Simulation summary

r²SCAN+rVV10 predicts that V2TaN (C2/m, No. 12) has a near-Fermi-level density of states (DOS, window half-width ≈ 0.2 eV) of 0.501 states/eV per atom and an average Fermi velocity of 3.491 10⁵ m/s.
DFT-r2SCAN predicts that NbZrHfN2 (R3m, No. 160) has a near-Fermi-level density of states (DOS, window half-width ≈ 0.2 eV) of 0.350 states/eV per atom, a Drude plasma energy ħω_p averaged over directions of 4.940 eV, an unscreened plasma energy in the basal plane of 4.047 eV, an ω_p ∥ c of 6.362 eV, an orientationally averaged ρλ figure of merit of 12.91 10⁻¹⁶ Ω m² and a ρλ figure of merit for basal-plane transport of 18.32 10⁻¹⁶ Ω m².
r²SCAN+SOC predicts that Y4AsS3 (I4/mmm, No. 139) (keeping the Y4SbS3 lattice) has a near-Fermi-level density of states (DOS, window half-width ≈ 0.2 eV) of 0.422 states/eV per atom.
DFT (LDA) predicts that Ir2CoNi (C2/m) has a near-Fermi-level density of states (DOS, window half-width ≈ 0.2 eV) of 1.516 states/eV per atom, an average Fermi velocity of 3.043 10⁵ m/s, a near-E_F spin polarization of -11.29 % and a largest atomic spin magnetic moment of 1.385 μB.
vdW-DF3-opt1 gives FeSi2 (iron disilicide) (P4/mmm, No. 123) (+2% uniaxial deformation along [001]) a near-Fermi-level density of states (DOS, window half-width ≈ 0.2 eV) of 0.411 states/eV per atom, an average Fermi velocity of 2.511 10⁵ m/s, an elastic strain energy of 6.304 meV/atom and a uniaxial stress (tension positive) of 8.130 GPa.
DFT-r2SCAN predicts that MnKSe2 (I-4m2, No. 119) has a near-Fermi-level density of states (DOS, window half-width ≈ 0.2 eV) of 0.404 states/eV per atom, an average Fermi velocity of 3.563 10⁵ m/s, a near-E_F spin polarization of 100 % and a largest atomic spin magnetic moment of 4.060 μB.
WC gives NiSi2 (nickel disilicide) (Pnnm, No. 58) (keeping the PtSi2 lattice) a near-Fermi-level density of states (DOS, window half-width ≈ 0.2 eV) of 0.415 states/eV per atom.
LAK predicts that Ga2SbS4 (I4/m, No. 87) (+2.4% biaxial strain parallel to (001)) (remark: doubtful: a missing or small moment may come from starting with too little spin, or none) has a near-Fermi-level density of states (DOS, window half-width ≈ 0.2 eV) of 0.699 states/eV per atom.
DFT-PBEsol gives MgAgCa2 (Amm2, No. 38) a near-Fermi-level density of states (DOS, window half-width ≈ 0.2 eV) of 0.723 states/eV per atom, an average Fermi velocity of 4.903 10⁵ m/s, a G_Hill of 11.53 GPa, a Young's modulus (Voigt–Reuss–Hill average) of 30.66 GPa, a Poisson's ratio (Hill) of 0.330 and a longitudinal sound velocity v_l (polycrystalline) of 3.840 km/s.
MS-PBEl gives NbTa5 (P4/mmm, No. 123) a near-Fermi-level density of states (DOS, window half-width ≈ 0.2 eV) of 1.371 states/eV per atom.
TASK predicts that SnZrHfTe6 (P312, No. 149) has a near-Fermi-level density of states (DOS, window half-width ≈ 0.2 eV) of 0.365 states/eV per atom.
DFT-HSE06 predicts that Pt2LaCaAs2 (P-3m1, No. 164) has a near-Fermi-level density of states (DOS, window half-width ≈ 0.2 eV) of 0.184 states/eV per atom.